Computed values

We ran HSE06 on r2SCAN+rVV10 geometries on polar o-Hf₀.₅Zr₀.₅O₂ with 3.12% of the cations replaced by Ca and 1.56% of the O sites left vacant as compensation ((001) film at 0% biaxial strain, one quasi-random Zr16Hf15CaO63 cell) (remark: not checked against measurements) and found that its theoretical electronic band gap (counting any defect levels) is 5.11 eV.

We ran r²SCAN on a-HfO₂/a-Al₂O₃ interface with a nearby oxygen vacancy (5.1 Å into the amorphous Al2O3 from interface 2, at a site bonded to 3 Al, Fermi level at the VBM of amorphous HfO2, against O2 molecules) (remark: one site in one model; not checked against measurements) and found that its formation energy, charge state 0 is 6.44 eV.

We ran ωB97M-V/SMD//B3LYP-D4 with no outer waters on aqueous-phase C₆H₆O₇²⁻ (singlet, closed by a hydrogen bond from an acidic OH to another of its oxygens, protonated at alcohol O and carboxyl O; ligand, in any protonation state: citrate) and found that its E_HOMO is -9.614 eV, its LUMO energy level (E_LUMO, potentially a diffuse state) is 1.037 eV, its solvation free energy (continuum model) is -755.1 kJ/mol and its magnitude of the dipole moment with the center of mass as origin is 6.22 D.

When Zn_Si in 3C-carborundum (F4̄3m) (charge -2, no free-carrier scattering, 1e20 defects/cm³) is calculated with r2SCAN + T-matrix and Boltzmann transport (remark: this method missed its lab check on dopants that give free carriers; the defect's scattering is probably a little low; may not be converged in the phonon mesh), the phonon heat conductivity at a temperature of 200 K is 364 W/mK, the phonon heat conductivity at a temperature of 400 K is 189 W/mK and the phonon heat conductivity at a temperature of 600 K is 132 W/mK.

We ran HSE06 on r2SCAN geometries on an O atom (bonded to 3 Ga; 3.51 Å from the defect) at interstitial H (charge -1; as H on metal; nearest metals Zn at 1.6 Å, Ga at 2.2 Å, Ga at 2.4 Å, Ga at 2.9 Å and Ga at 3.0 Å) in amorphous Ga-Zn oxide (Ga:Zn = 1:1) (remark: such values missed their lab check; a learned potential made the glass; usually not the lowest form at this charge) and found that its ¹⁷O quadrupolar coupling constant C_Q is 4.29 MHz.

When an O atom (neighbours Ga at 1.88 Å (which has 4 O), Zn at 2.01 Å (4 O), Ga at 2.05 Å (6 O), Ga at 2.17 Å (4 O); 2.97 Å from the defect) at an O vacancy holding one H (charge 0; as H on metal; the missing O was bonded to 3 Ga and 1 Zn; nearest metals Ga at 1.6 Å, Ga at 1.9 Å, Ga at 2.3 Å, Zn at 2.7 Å and Ga at 3.4 Å) in amorphous Ga-Zn mixed oxide with a molar Ga-to-Zn ratio of 5:1 is calculated with LAK on r2SCAN geometries (remark: not checked against measurements; a learned potential made the glass; this form is never the stable one in HSE06), the A_iso(¹⁷O) is -38.3 MHz, the ¹⁷O hyperfine principal value (smallest in magnitude) is -30.3 MHz, the oxygen-17 principal hyperfine parameter A of intermediate magnitude is -30.4 MHz and the ¹⁷O hyperfine coupling Azz (largest-magnitude principal value) is -54.2 MHz.

When single Na atom on suspended monolayer h-BN with a six-atom nanopore (one ring missing), 6 rim atoms each saturated by one H is calculated with HSE06+rVV10 on r2SCAN+rVV10 geometries (remark: not checked against measurements), the through-plane migration barrier across the sheet from the landing site is 1.33 eV.

When the gas-phase dissociation Al(iBu) → Al + iBu is calculated with CCSD(T)//ωB97X-D3(BJ) (remark: not checked against measurements), the BDE at 0 K is 2.82 eV.

We ran GGA-PBEsol on the band of the Si-O stretch of OH bonded to Hf and Si (mixed with the bend of OH bonded to Si; one mode per cell) at the reacting site after the step O-H* + HfCl4 → O-HfCl3* + HCl on OH-terminated amorphous SiO₂ (4.1 OH nm⁻²) (1.5 nm² cell) (remark: such values missed their lab check in r2SCAN+rVV10; one small patch, and a learned potential made the glass; the product may have lower forms) and found that its harmonic vibrational wavenumber ν̃ is 820 cm⁻¹.

When a Cl atom (bonded to 2 Zr of the surface) of the adsorbed product of the step MoO2Cl2 → MoO2Cl* + Cl* on bare monoclinic ZrO2(-111) (coverage 0.75 per nm²) is calculated with r2SCAN ΔSCF on r2SCAN+rVV10 geometries (remark: not checked against measurements; the product may have lower forms), the ΔEB(Cl 2p3/2) relative to Mo-bonded Cl in MoO₂Cl₂ gas is -3.32 eV, the Cl 2p3/2 binding-energy shift excluding final-state relaxation, relative to Cl bound to Mo in gaseous MoO₂Cl₂ is -1.96 eV and the screening term in ΔEB(Cl 2p3/2) relative to Mo-bound Cl in MoO₂Cl₂(g) is -1.36 eV.

When wurtzite GaN doped with Be on 6.25% of cation sites and charge-compensated by vacancies on 2.08% of the N sites (stress-free, one quasi-random Ga45Be3N47 cell) is calculated with GGA-PBEsol (remark: the same calculation in r2SCAN+rVV10 missed its lab check), the high-frequency relative permittivity ε∞ perpendicular to c is 5.92 and the ε∞ parallel to c is 6.18.

We ran r²SCAN on an O atom (bonded to 2 Ga and 2 Zn; 3.75 Å from the defect) at an O vacancy holding one H (charge -1; as H on metal; the missing O was bonded to 1 In, 1 Ga and 1 Zn; nearest metals In at 1.9 Å, Ga at 2.1 Å, Zn at 2.1 Å, Ga at 2.8 Å and Ga at 3.2 Å) in amorphous InGaZnO4 (remark: such values missed their lab check; a learned potential made the glass; it may ionize in a larger cell; metals trap two of the electrons, and in HSE06 such forms are almost never as stable as charge +1) and found that its ¹⁷O quadrupolar coupling constant C_Q is -2.76 MHz and its quadrupolar asymmetry parameter ηQ is 0.51.